Pt2CoAl3 (space group P4/mmm)
functional: HSE06
remark: without LO-TO splitting
highest phonon wavenumber at q = 0 (without LO–TO splitting): 388 cm^-1